DFT (PBEsol) run on germanium carbide, 2D sheet finished: calculated largest Eg near the Fermi energy = 2.093 eV, calculated gap between the highest occupied and lowest unoccupied levels = 2.093 eV
MACE-MPA-0 (machine-learned potential) run on Ti₅NiBSi₂ (#38) finished: V/N = 13.8 A^3/atom
PET-OMat-S (machine-learned potential) run on Ru₂HgSi (ruthenium mercury silicide) (#123) finished: min. optical phonon freq. at Γ (imag. as negative) = 78.67 cm⁻¹
r2SCAN meta-GGA run on Ga₅AlAs₆ (gallium aluminum arsenide) (#6), Sn_Ga defect (site 4 of 5), site fraction 1/10 finished: calculated largest Eg near the Fermi energy = 0.795 eV, calculated gap between the highest occupied and lowest unoccupied levels = 0.000 eV
PBE+D3(BJ) run on AlBN₂, (112̄0) thin film, approximately 7 Å thick, with P on the outermost N sites finished: ionization potential = 5.32 eV
r2SCAN meta-GGA run on C16 Zr₂Ni, (101) face, 4.1 Å thick finished: electronic density of states near the Fermi level (within about 0.2 eV) = 1.143 states/eV per atom
SevenNet-l3i5 (machine-learned potential) run on W₃MoSi₈ (tungsten molybdenum silicide) (#10), Hf_W defect (site 1 of 2), site fraction 1/6 finished: substitution energy E_sub = -0.12 eV
optB86b-vdW run on ZrTiN₂ (zirconium titanium nitride) (#59), (010) face, 6.7 Å thick (remark: doubtful: it includes the strain energy of another functional's geometry) finished: surface formation energy = 1.66 J/m^2